formula, space group, theory, density [g/cm³], energy above competing phases [meV/atom]
silyl bromide, P2₁/c, r2SCAN+D4, 2.13, -10